Simulation summary

bulk diffusion of Re in fcc Ir
functional: r2SCAN
remark: this method missed its lab check; not relaxed in its magnetic state
energy of the Re–vacancy pair on the Ir lattice sites above the Re ground-state configuration there: 1.61 eV